ordered CdSe0.75Te0.25 (No. 6), As atom occupying a Se lattice site (AsSe) (site 3 of 3), 1 in 12 by HSE06 hybrid DFT → calculated widest gap near the Fermi level 1.084 eV, calculated gap between filled and empty levels 0.000 eV
CdHg2S3 (No. 5), Zn atom occupying a Hg lattice site (ZnHg), 1 in 8 by RS-DDH → calculated widest gap near the Fermi level 2.150 eV, calculated gap between filled and empty levels 2.150 eV
HfSi2O6 (No. 15), neutral O vacancy (VO) (site 1 of 3), 36-atom cell by DSH+SOC → calculated widest gap near the Fermi level 6.359 eV, calculated gap between filled and empty levels 6.359 eV
tetragonal scheelite bismuth vanadate, S atom occupying an O lattice site (S_{O}), 6.25% S by evGW0@r2SCAN → calculated widest gap near the Fermi level 3.702 eV, calculated gap between filled and empty levels 3.702 eV
Mn2FeTaO6 (No. 146), neutral Mn antisite on the Fe site (MnFe), 40-atom cell by r2SCANh → calculated widest gap near the Fermi level 1.181 eV, calculated gap between filled and empty levels 1.181 eV, net spin moment of the cell 21 μB, largest spin moment on one atom 4.319 μB
YGa2AlN4 (No. 25) by M06 → calculated widest gap near the Fermi level 3.572 eV, calculated gap between filled and empty levels 3.572 eV
K2RuF2Cl4 (No. 12), neutral interstitial H atom (H_{i}), 36-atom cell by LC-ωPBE → calculated widest gap near the Fermi level 7.152 eV, calculated gap between filled and empty levels 7.152 eV, net spin moment of the cell 9 μB, largest spin moment on one atom 1.414 μB
Cs3H2F (No. 164), neutral Cs self-interstitial (Cs_{i}), 24-atom cell by HSE06 hybrid DFT → calculated widest gap near the Fermi level 3.606 eV, calculated gap between filled and empty levels 0.000 eV, net spin moment of the cell 1 μB, largest spin moment on one atom 0.041 μB
Rb2AgCrCl6 (No. 225) by GGA-PBEsol → calculated widest gap near the Fermi level 0.854 eV, calculated gap between filled and empty levels 0.854 eV
perovskite yttrium scandate by r2SCANh → calculated widest gap near the Fermi level 6.039 eV, calculated gap between filled and empty levels 6.039 eV; vs observed: YScO3 (phase not stated): band gap = 5.8 eV (film, co-sputtered on Ge)
InSb2O4Br (P4/mmm) by HSE06 hybrid DFT → calculated widest gap near the Fermi level 1.852 eV, calculated gap between filled and empty levels 1.852 eV
ordered Mg0.25Cd0.5Zn0.25O (No. 10), neutral O vacancy (VO) (next to 3 Cd, 1 Mg and 2 Zn), 32-atom cell by DD-RSH-CAM → calculated widest gap near the Fermi level 2.517 eV, calculated gap between filled and empty levels 2.517 eV
Cs3KS2 (P-4m2), neutral Cs vacancy (site 1 of 3), 24-atom cell by DFT-LDA (remark: doubtful: the moment doesn't fit the electron count, so bands are partly filled on this k-mesh) → calculated widest gap near the Fermi level 1.750 eV, calculated gap between filled and empty levels 0.000 eV
Cu3VS2Te2 (No. 35), neutral vanadium antisite on the Te site, 32-atom cell by HSE06 hybrid DFT → calculated widest gap near the Fermi level 0.843 eV, calculated gap between filled and empty levels 0.843 eV, net spin moment of the cell 5 μB, largest spin moment on one atom 3.179 μB
Ba2Cu2SSe2 (C2/m), neutral Se vacancy, 28-atom cell by CAM-B3LYP → calculated widest gap near the Fermi level 3.687 eV, calculated gap between filled and empty levels 3.687 eV
Ag2HgSe2 (P-1), Au substituting for Ag, 1 in 14 by AM05 → calculated widest gap near the Fermi level 0.558 eV, calculated gap between filled and empty levels 0.558 eV